With DFT-r2SCAN, we obtain for YCsF4 in R-3m, No. 166 a calculated lowest direct band-gap energy E_dir of 8.004 eV.
With rev-vdW-DF2, we obtain for NbCl2I2 in Immm a formation energy per atom of -1.2 eV/atom.